Task: estimate the HSE06 result for Sb on Zn's site in ZnTe (F-43m) (in its lowest form at each charge) (remark: not checked against measurements).
Answer: relaxation volume in charge state 0 23.6 Å^3, strain derivative of the formation energy in charge state 0 under tensile biaxial strain in the (001) plane -65 meV/%, minimum ∂E_form/∂ε over orientations, uniaxial tension along [110] with lateral relaxation, charge state 0 -42 meV/% and maximum ∂E_form/∂ε over orientations, uniaxial tension along [110] with lateral relaxation, charge state 0 -22 meV/%

Task: estimate the HSE06 result for the (N_O–Al_Mg) defect complex in MgO (Fm-3m) (most stable geometry for each charge state) (remark: not checked against measurements).
Answer: trace of the relaxation volume tensor for q = +1, EF at the VBM -0.7 Å^3 and relaxation volume (charge state +1, electron reservoir at the CBM) 9.6 Å^3

Task: estimate the HSE06 result for the (O_N–C_B) defect complex in zinc-blende BN (most stable geometry for each charge state) (remark: not checked against measurements).
Answer: trace of the relaxation volume tensor for q = +1, EF at the VBM 1.2 Å^3, relaxation volume (charge state +1, electron reservoir at the CBM) 1.7 Å^3, biaxial strain coefficient of the formation energy ((001) plane, tensile strain positive) in charge state +1, Fermi energy at the valence-band maximum -46 meV/%, lowest slope of formation energy vs. tensile strain among defect orientations, uniaxial stress along [110], charge +1, Fermi level at the valence band maximum -102 meV/% and maximum strain derivative of the defect formation energy over orientations, uniaxial tension along [110], charge state +1, Fermi level at the VBM 55 meV/%

Task: estimate the HSE06 result for the (Li_i–B_Ge) defect complex in diamond-cubic Ge (most stable geometry for each charge state).
Answer: relaxation volume in charge state 0 -15.3 Å^3, strain derivative of the formation energy in charge state 0 under tensile biaxial strain in the (001) plane 90 meV/%, minimum ∂E_form/∂ε over orientations, uniaxial tension along [110] with lateral relaxation, charge state 0 39 meV/% and maximum ∂E_form/∂ε over orientations, uniaxial tension along [110] with lateral relaxation, charge state 0 49 meV/%

Task: estimate the HSEsol result for the (H_i–Ca_Y) defect complex in cubic Y2O3 (Ia-3) (most stable geometry for each charge state) (remark: not checked against measurements).
Answer: relaxation volume in charge state 0 3.9 Å^3, lowest (most negative or least positive) strain derivative of the formation energy among defect orientations, (001) biaxial tension, q = 0 -61 meV/%, maximum dE_f/dε over defect orientations for biaxial tensile strain in the (001) plane, charge state 0 -6 meV/%, minimum ∂E_form/∂ε over orientations, uniaxial tension along [110] with lateral relaxation, charge state 0 -38 meV/% and maximum ∂E_form/∂ε over orientations, uniaxial tension along [110] with lateral relaxation, charge state 0 2 meV/%

Task: estimate the r2SCAN result for Mn on Ga's site next to Zn on Ga's site in wurtzite GaN (P63mc) (in its lowest form at each charge) (remark: not checked against measurements).
Answer: trace of the relaxation volume tensor for q = -1, EF at the VBM 2.8 Å^3, relaxation volume (charge state -1, electron reservoir at the CBM) -2.9 Å^3, biaxial strain coefficient of the formation energy ((001) plane, tensile strain positive) in charge state -1, Fermi energy at the valence-band maximum -45 meV/%, lowest slope of formation energy vs. tensile strain among defect orientations, uniaxial stress along [100], charge -1, Fermi level at the valence band maximum -35 meV/% and maximum strain derivative of the defect formation energy over orientations, uniaxial tension along [100], charge state -1, Fermi level at the VBM -5 meV/%

Task: estimate the r2SCAN result for V_Sc migration in ScAl (Pm-3m) (diffusion of a constituent element).
Answer: relaxation volume in the lowest-energy state -10.7 Å^3 and relaxation volume at the saddle point -1.2 Å^3

Q: What does r2SCAN give for the (V_Rh–C_i) defect complex in Rh2Si (Pnma) (4c-site Rh vacancy, first neighbor Si at 2.39 Å)?
A: The relaxation volume in a 192-site supercell is 4.6 Å^3, the d_min(defect–Rh) is 1.89 Å, the C–vacancy-centre distance is 1.90 Å and the Bader charge on the C point-defect atom is -1.05 e.

Q: What does r2SCAN give for the (Si_C–B_C) defect complex in 4H-SiC (most stable geometry for each charge state) (remark: not checked against measurements)?
A: The relaxation volume in charge state 0 is 19.5 Å^3, the strain derivative of the formation energy in charge state 0 under tensile biaxial strain in the (001) plane is -440 meV/%, the minimum ∂E_form/∂ε over orientations, uniaxial tension along [100] with lateral relaxation, charge state 0 is -225 meV/% and the maximum ∂E_form/∂ε over orientations, uniaxial tension along [100] with lateral relaxation, charge state 0 is -87 meV/%.

Q: What does r2SCAN give for a He_i center in TiC (Fm-3m) (another low-energy configuration, substitutional He on the C sublattice with the ejected C left off-lattice, He with 6 Ti and 4 C neighbors and 0.43 Å from the closest C site of the perfect crystal) (remark: rough, from a coarse k-mesh)?
A: The relaxation volume is 9.2 Å^3.

Q: What does r2SCAN give for Zr on Sc's site next to a vacancy of O in cubic Sc2O3 (Ia-3) (in its lowest form at each charge) (remark: not checked against measurements)?
A: The trace of the relaxation volume tensor for q = +1, EF at the VBM is 1.9 Å^3, the relaxation volume (charge state +1, electron reservoir at the CBM) is 3.2 Å^3, the (dE_f/dε_∥)_min over orientations, (001) biaxial strain, tension positive, q = +1, EF = E_VBM is -37 meV/%, the upper bound over defect orientations of the formation energy change per unit tensile biaxial strain in the (001) plane, charge +1, Fermi level at VBM is -11 meV/%, the lowest slope of formation energy vs. tensile strain among defect orientations, uniaxial stress along [110], charge +1, Fermi level at the valence band maximum is -17 meV/% and the maximum strain derivative of the defect formation energy over orientations, uniaxial tension along [110], charge state +1, Fermi level at the VBM is 2 meV/%.

Q: What does r2SCAN give for a C_i center in HfN (Fm-3m) (lowest-energy site, C kicks out N and occupies its site, C coordinated by 6 Hf and 1 N, host N displaced off-lattice) (remark: rough, from a coarse k-mesh)?
A: The relaxation volume is 14.4 Å^3.

Q: What does DD-r2SCAN give for the (V_Ga–Sn_Ga) defect complex in zinc-blende GaAs (most stable geometry for each charge state)?
A: The trace of the relaxation volume tensor for q = -2, EF at the VBM is -4.3 Å^3, the relaxation volume (charge state -2, electron reservoir at the CBM) is -40.8 Å^3, the (dE_f/dε_∥)_min over orientations, (001) biaxial strain, tension positive, q = -2, EF = E_VBM is 21 meV/%, the upper bound over defect orientations of the formation energy change per unit tensile biaxial strain in the (001) plane, charge -2, Fermi level at VBM is 28 meV/%, the lowest slope of formation energy vs. tensile strain among defect orientations, uniaxial stress along [110], charge -2, Fermi level at the valence band maximum is 6 meV/% and the maximum strain derivative of the defect formation energy over orientations, uniaxial tension along [110], charge state -2, Fermi level at the VBM is 16 meV/%.

Task: estimate the r2SCAN result for B at a vacancy trap on the Mo sublattice of Mo2C (Pbcn) (B coordinated by 1 C and 4 Mo) (remark: rough, from a coarse k-mesh).
Answer: relaxation volume -1.0 Å^3

Q: What does DD-r2SCAN give for Cr on Al's site in rhombohedral LaAlO3 (R-3c) (in its lowest form at each charge) (remark: rough, as the host's stress is far from linear; not checked against measurements)?
A: The trace of the relaxation volume tensor for q = +1, EF at the VBM is 1.9 Å^3 and the relaxation volume (charge state +1, electron reservoir at the CBM) is 0.6 Å^3.

Q: What does r2SCAN give for Cl at a vacancy trap on the Ta sublattice of TaB2 (P6/mmm) (Cl coordinated by 10 B and 2 Ta) (remark: the real crystal is probably full of vacancies, unlike this ideal one; rough, from a coarse k-mesh)?
A: The relaxation volume is 6.0 Å^3.